1. NdZn [Pm-3m]: r²SCAN crystallographic density Dx 7.05 g cm⁻³, energy relative to the most stable decomposition products -15 meV atom⁻¹, density of states at the Fermi energy 1.05 per eV per atom
2. CrRbCl3 [Cc, #9]: r2SCAN+U crystallographic density Dx 3.08 g cm⁻³, energy relative to the most stable decomposition products -8 meV atom⁻¹
3. LaWN3 [C2/m]: r²SCAN crystallographic density Dx 6.21 g cm⁻³, energy relative to the most stable decomposition products 100 meV atom⁻¹, crystal binding energy relative to isolated atoms 6.37 eV/atom
4. Sn2PdCa [Cmcm, #63]: r²SCAN crystallographic density Dx 6.86 g cm⁻³, crystal binding energy relative to isolated atoms 3.86 eV/atom, density of states at the Fermi energy 0.31 per eV per atom
5. K2LiFeH6 [Fm-3m]: r²SCAN crystallographic density Dx 2.14 g cm⁻³, crystal binding energy relative to isolated atoms 2.40 eV/atom
6. TiCrTl2Cl6 [C2/m, #12]: r²SCAN crystallographic density Dx 4.61 g cm⁻³, energy relative to the most stable decomposition products 2 meV atom⁻¹, crystal binding energy relative to isolated atoms 3.47 eV/atom
7. FeAgK2I6 [P2_1/c, #14]: r2SCAN+rVV10 crystallographic density Dx 4.74 g cm⁻³, energy relative to the most stable decomposition products 39 meV atom⁻¹, crystal binding energy relative to isolated atoms 2.69 eV/atom
8. VMgLiF7 [P1, #1]: r2SCAN+U crystallographic density Dx 3.26 g cm⁻³, energy relative to the most stable decomposition products 29 meV atom⁻¹